DFT results

| Formula | Space group | System | Method | Remark | Result |
|---|---|---|---|---|---|
| monoclinic Ge3Si | C2/m | -1.6% (100) biaxial strain | PBEsol | - | E_strain 6.694 meV/atom; average in-plane stress (σxx + σyy)/2 (tensile > 0) -3.072 GPa |
| beta′-AuZn | - | -1% (001) biaxial strain | AM05 | doubtful | E_strain -0.373 meV/atom |
| h-BN | - | under +1.12% shear between [1-100] and [11-20] | GFN1-xTB (tight binding) | - | E_strain 1.079 meV/atom; shearing stress (τ) 3.380 GPa |
| W7Mo | P-4m2 | +1% uniaxial strain along [110] | GFN1-xTB (tight binding) | - | E_strain 0.833 meV/atom; axial stress under uniaxial loading (tensile positive) 1.385 GPa |